First-principles data

orthorhombic Cs2Pt3Po4 in Fmmm
functional: r2SCAN+rVV10
nearest-neighbour Pt–Po distance: 2.71 Å
smallest cesium–cesium separation d_min: 3.77 Å

monoclinic CoPdAs4 in P2/m
functional: r2SCAN meta-GGA
reflectance at a wavelength of 450 nm: 54 %
reflectance at a wavelength of 550 nm: 57 %
reflectance at a wavelength of 633 nm: 52 %
reflectance at a wavelength of 650 nm: 52 %